- monoclinic potassium rubidium thallium iodide K₂RbTlI₄ [P2/m]: GGA-PBEsol (remark: without LO-TO splitting) highest zone-center phonon 116 cm-1
- trigonal aluminum tungsten oxide Al₂WO₆ [P3̄1m], P = 5 GPa: r2SCAN meta-GGA lowest optical phonon at the zone centre (negative if imaginary) 271.7 cm⁻¹, mean lattice thermal conductivity at 300 K 28.58 W/(m K), lattice thermal conductivity across the c axis at 300 K 26.91 W/(m K), lattice thermal conductivity along the c axis at 300 K 31.92 W/(m K), mean lattice thermal conductivity at 300 K with a single isotope of each element 28.94 W/(m K)